Computed values

Q: What does B2GP-PLYP-D3(BJ)//ωB97X-D3(BJ) give for the gas-phase ion-pair formation e⁻ + Ni(CO)2(PF3) → Ni(CO)(PF3)⁻ + CO⁺ + e⁻ (remark: not checked against measurements; the double hybrid and the other functionals disagree; spin-contaminated)?
A: The thermochemical reaction threshold ΔE(0 K) is 16.72 eV.